Formula  Symmetry  System  Functional  Remark  Result
Mg4HgSeTe4  Imm2  -  DFT (PBEsol)  -  Debye temperature derived from elastic moduli 172.3 K; direction-averaged hole mass mh (harmonic mean) 0.339 mₑ
Zr2Si  #140  Nb_Zr defect, 1 out of 16  r2SCAN meta-GGA  -  electronic DOS in a window of about ±0.4 eV centered on the Fermi energy 0.493 states/eV per atom
ZrHf3S5Te3  #6  neutral Va_S defect (site 2 of 5), 24-atom host supercell  rVV10  doubtful: the moment doesn't fit the electron count, so bands are partly filled on this k-mesh  net magnetic moment of the simulation cell (spin only) 1.614 μ_B; highest spin magnetic moment among all atomic sites 0.243 μ_B
PtKO6I  #149  F_O defect, 1 out of 18  HSE06 hybrid DFT  -  a 5.195 Å; cell length c 6.051 Å; average nearest-neighbor distance at the 2-coordinate dopant site 2.257 Å; per-atom volume change ΔV/V0 2.023 %
HgSnS2  #156  Bi_S defect (site 1 of 2), 1 out of 18  DFT-LDA  doubtful  net magnetic moment of the simulation cell (spin only) 0.002 μ_B; highest spin magnetic moment among all atomic sites 0.000 μ_B
NiAu4Zn3  P4/mmm  (110) surface, 4.4 Å film  r2SCAN meta-GGA  -  work function Φ 4.70 eV
InPdNi3Gd  #160  -  SevenNet-0 (machine-learned potential)  doubtful: the cell and its end members may not have kept one structure  energy of mixing ΔE_mix (reference states: GdNi4In and GdPd4In, both in space group F-43m) 6.363 meV atom⁻¹
(110)-oriented In6PSb5 surface  #12  7.9 Å thick film  DFT (PBEsol)  -  ionization energy 4.34 eV